single titanium atom on the (100) face of iridium by r2SCAN+rVV10 -> adatom–Ir bond length (shortest) at the lowest-barrier diffusion transition state 2.26 Å, elevation above the unadsorbed surface's outermost atom at the activated state of the easiest hop 1.80 Å, q_Bader at the saddle point of the easiest hop 1.32 e, absolute Hirshfeld spin moment of the adatom at the saddle point of the easiest hop 0.00 Bohr magnetons